Simulation summary

Formula	Case	Theory	Remark	Result
two-step (AB) thermal ALD of Rh on single-crystal Rh(211), A = Rh(CH₂CHCH₂)(CO)₂, B = NH₃	doses: 10 Pa for 2 s then 100 Pa for 10 s, with 5 s purges	a mean-field microkinetic model on RPBE//rev-vdW-DF2 (worse than guessing on published processes)	this model missed its lab check; every site acts as a step edge in the model; the precursor already loosens a ligand as it lands; the model has no sink for the precursor's carbon, so any that stays limits growth; self-limited growth	net growth per cycle (GPC) of Rh at 400 °C 6.5 atoms/nm²
RhSi thermal ALD with sequential Rh(CH₂CHCH₂)₃ and SiH₃CH₃ pulses on Si-terminated RhSi(011) (MnP-type cell with b < a < c)	doses: 10 Pa for 2 s then 100 Pa for 10 s, with 5 s purges	a mean-field microkinetic model on r²SCAN+rVV10//rev-vdW-DF2 (worse than guessing on published processes)	this model missed its lab check; growth from the precursor alone may be false; the precursor already loosens a ligand as it lands; the model has no sink for the precursor's carbon, so any that stays limits growth; no growth of RhSi, with solid C favoured; that may be false, as this functional puts deposition too far uphill; not yet steady	net growth per cycle (GPC) of Rh at 100 °C 0.0052 atoms/nm²; net growth per cycle (GPC) of Si at 100 °C 0.00 atoms/nm²